Computed values

With DFT-PBEsol, we obtain for the (0001) Ca3Sn surface in #194 (t_film = 5.6 Å) a work function of 3.11 eV.
With HISS, we obtain for a sheet of SnMoS3Se in C2/m (2 layers) a work function of 6.34 eV.
Calculations on the (11-20) surface of Hf2GaC in P63/mmc (6.5 Å film) with DFT-PBEsol yield a work function of 3.29 eV.
With hybrid DFT (HSE06), we obtain for the (100) Sr6MgAg surface in #139 (t_film = 11.4 Å) a work function of 2.64 eV.
With GAM, we obtain for the (101) CuGaAl surface in #129 (t_film = 9.9 Å) a work function of 3.99 eV.
With WC, we obtain for the (001) surface of Ta3Al2C in P4132 (7.0 Å film) a work function of 4.10 eV.
With HSE12, we obtain for the (100) Ag4Cu surface in #129 (t_film = 8.6 Å) a work function of 4.12 eV.
With r2SCAN+SOC, we obtain for the (100) surface of MgAuZn2 in I-4m2 (6.1 Å film) a work function of 4.09 eV.